Simulation summary

| Crystal | Symmetry | Case | Functional | Remark | Surface energy σ [J/m2] |
|---|---|---|---|---|---|
| (10-10)-oriented trigonal Pt3Pd2Cu surface | P-3m1, No. 164 | 4.7 Å thick | EAM (force field) | - | 2.25 |
| (100)-oriented tetragonal SrRuFeGe2 surface | I-4m2, No. 119 | 4.1 Å thick | r2SCAN meta-GGA | - | 1.30 |
| (010)-oriented monoclinic LaY5Sb6 surface | C2/m, No. 12 | 6.5 Å thick | DFT (PBEsol) | - | 1.24 |
| (110)-oriented tetragonal Ba2LaAu surface | P4mm, No. 99 | 5.5 Å thick | r2SCAN meta-GGA | - | 0.45 |
| (100)-oriented tetragonal CsCo2P2 surface | I4/mmm, No. 139 | 3.6 Å thick | HSE06 hybrid DFT | doubtful: it includes the strain energy of another functional's geometry | 1.07 |
| (11-20)-oriented rhombohedral Ga3AlN4 surface | R3m, No. 160 | 4.7 Å thick | optB88-vdW | doubtful: it includes the strain energy of another functional's geometry | 2.29 |
| (110)-oriented tetragonal ScNiCu surface | I4mm, No. 107 | 11.3 Å thick | r2SCAN meta-GGA | - | 1.34 |
| (110)-oriented orthorhombic In2AlAs3 surface | Cmc21, No. 36 | 12.4 Å thick | MACE-MPA-0 (machine-learned potential) | - | 0.47 |
| CoPd3Ni4 | I4/mmm | (100) surface, 7.4 Å film | SevenNet-l3i5 (machine-learned potential) | - | 1.66 |
| (110)-oriented monoclinic Ag4CuAl3 surface | P2/m, No. 10 | 12.3 Å thick | N12 | doubtful: it includes the strain energy of another functional's geometry | 0.98 |
| (10-11)-oriented rhombohedral Ru3Co2Ni2 surface | R-3m, No. 166 | 8.9 Å thick | MACE-MPA-0 (machine-learned potential) | - | 2.45 |
| spodumene (LiAlSi2O6) | - | (001) face, 4.9 Å thick | HSE06 hybrid DFT | - | 1.48 |
| (010)-oriented orthorhombic Ca4AgCuN2 surface | Amm2, No. 38 | 7.0 Å thick | r2SCAN meta-GGA | - | 1.08 |
| (100)-oriented tetragonal Ta2MoGa2 surface | P4/mbm, No. 127 | 10.0 Å thick | r2SCAN meta-GGA | - | 2.67 |
| (010)-oriented monoclinic Sc5GaN6 surface | C2/m, No. 12 | 9.4 Å thick | r2SCAN meta-GGA | - | 2.74 |
| TiNb2Ga2 | P4/mbm | (101) surface, 12.4 Å film | HSE06 hybrid DFT | doubtful: it includes the strain energy of another functional's geometry | 2.40 |
| (100)-oriented tetragonal Y4InSe3 surface | I4/mmm, No. 139 | 11.6 Å thick | r2SCAN meta-GGA | - | 0.63 |
| (100)-oriented monoclinic CuIrS2 surface | C2/m, No. 12 | 5.8 Å thick | r2SCAN meta-GGA | doubtful: the cells may differ in a second way, such as a distortion that only some of them made, so their differences needn't come from the stated change | 0.91 |
| (010)-oriented orthorhombic HfZrSn surface | Pnma, No. 62 | 9.6 Å thick | HISS+SOC | doubtful: it includes the strain energy of another functional's geometry | 1.78 |
| Ti3Cu4Al2 | P-3m1 | (11-20) surface, 8.5 Å film | DFT (PBEsol) | - | 1.92 |
| GaGe2Bi | I-42d | (110) surface, 10.6 Å film | PET-OMat-S (machine-learned potential) | - | 0.53 |
| Pd2Au2Bi | P4/mbm | (100) surface, 10.8 Å film | r2SCAN meta-GGA | - | 0.99 |
| (110)-oriented tetragonal TaMo surface | P4mm, No. 99 | 4.5 Å thick | r2SCAN+SOC | doubtful: it includes the strain energy of another functional's geometry | 2.93 |
| (100)-oriented orthorhombic HfNb2IrO8 surface | Cmmm, No. 65 | 10.2 Å thick | r2SCAN meta-GGA | - | 1.77 |